## SnPbSeS [#25], ε$_{biax}$ = +2% in the (100) plane
SevenNet-l3i5 (machine-learned potential) results
energy difference ΔE with respect to the unstrained lattice: 4.796 meV atom⁻¹
direction-averaged in-plane stress σ$_{ip}$ (positive for tension): 1.335 GPa

## AuPtRuV [#47]
GGA-PBEsol results
remark: without LO-TO splitting
highest optical phonon frequency at Γ: 225 cm⁻¹

## GaNiW$_4$C$_2$ [#187]
HSE06 results
Voigt–Reuss–Hill shear modulus: 106.8 GPa
Hill-averaged Young's modulus: 281.1 GPa
C$_{11}$: 411.7 GPa
C$_{12}$: 178.0 GPa
C$_{13}$: 191.5 GPa
C$_{33}$: 357.9 GPa

## AlAuSe$_2$ [#13]
HSE06 results
highest Gamma-point phonon wavenumber of the calculated cell: 378.5 cm⁻¹

## ZnZr$_2$Si$_2$ [#15]
PET-OMat-S (machine-learned potential) results
bulk modulus K: 124 GPa

## D022 Ni$_3$W
AM05 results
density of states within about 0.2 eV of the Fermi energy: 0.671 states/eV per atom
Fermi velocity averaged over the Fermi surface: 3.143 10⁵ m/s

## Ga$_3$PAsSb [#20]
r²SCAN results
remark: without LO-TO splitting
highest optical phonon frequency at Γ: 352 cm⁻¹

## SnIn$_3$AgAu [#25]
HSE06 results
ΔE$_f$: -0.12 eV per atom

## Ca2ICl3 [Cm]
vdW-DF3-opt1 results
atomic volume: 30.6 Å3/atom

## Ge$_2$Bi$_2$S$_5$ [#164]
HLE16 results
remark: doubtful
hole effective mass m$_h$* harmonically averaged over directions: 0.612 m_e

## AuSn [Cmcm]
LAK results
density of states within about 0.2 eV of the Fermi energy: 0.429 states/eV per atom
Fermi velocity averaged over the Fermi surface: 11.15 10⁵ m/s

## MgTlAsCl6 [P312]
RS-DDH results
calculated min. direct gap: 5.133 eV